formula & symmetry & functional & result & measured \\
\hline
Tl2GeAs2S6 & P-3 & rev-vdW-DF2 & formation enthalpy -0.3 eV per atom & - \\
orthorhombic Cs₂MoO₄ & - & DFT (r2SCAN) & theoretical density 4.35 g/cm^3; signed distance to the hull of all other phases (positive above) -165 meV/atom; crystal binding energy relative to isolated atoms 4.91 eV per atom & density = 4.36 g/cm³ (orthorhombic, ceramic, 298 K, theoretical density from X-ray lattice parameters, powder XRD) \\